Calculated properties

Al3PAs2 (space group #156), (0001)-plane biaxial strain: +1.6% | HSE06 hybrid DFT | calculated lowest direct band-gap energy E_dir 2.758 eV
RbCd4P2As (space group #166), +1.5% biaxial strain in (0001), no Poisson relaxation | HSE06 hybrid DFT | calculated lowest direct band-gap energy E_dir 0.464 eV
B1 calcium telluride, (110)-plane biaxial strain: +1.5% | HSE06 hybrid DFT | calculated lowest direct band-gap energy E_dir 3.428 eV
Li3BrICl (space group #9), (100)-plane biaxial strain: -0.75% | evGW@r²SCAN | calculated lowest direct band-gap energy E_dir 7.576 eV